DFT results

According to r2SCAN, Si substituting for Al at the Σ5 (310)[001] symmetric tilt grain boundary in θ-CuAl2 (2.2 solute atoms per nm²) (remark: may include another fault beside the boundary) has a closest Si-Cu approach of 2.46 Å, a closest Si-Al approach of 2.54 Å, a Bader charge qB of the Si impurity of -1.38 e and a GB expansion along the plane normal, referenced to the clean GB of -0.02 Å.